Calculated properties

compound; symmetry; method; net magnetic moment μ [μB/atom]
Rb3Tl4Cl8; C2/m; r²SCAN+rVV10; 0.00
Ta3VB8; P6/mmm; r²SCAN; 0.00
TlRuF6; R-3m; r²SCAN; 0.00
NaCeSn; P63/mmc; r²SCAN; 0.00
Mg2V4O9; C2/c; r²SCAN+U; 0.40
V2(OH)2BrCl; P3m1; r²SCAN+U+rVV10; 0.00
YMnTeO6; C2/c; r²SCAN+U; 0.00
La5Sn2Bi; I4/mcm; r²SCAN; 0.48
Cs2KNpO4; P2/m; r²SCAN; 0.25
WCr3B2; Fmm2; r²SCAN; 0.00
TaV2Sb; P42/mmc; r²SCAN; 0.00
La8O3N4; C2/m; r²SCAN; 0.08
NiNpCl6; P-31m; r²SCAN+U+rVV10; 0.00
Sr6Pd2N; P21/c; r²SCAN; 0.05
FeRh12B6; Im-3; r²SCAN; 0.40
KAmBr3; Cmcm; r²SCAN+rVV10; 1.40